First-principles data

When tetragonal Mg2LaSnGe (I4mm) is calculated with PET-MAD-S 1.6 (machine-learned potential) (remark: without LO-TO splitting), the highest optical phonon frequency at Γ is 278 cm-1.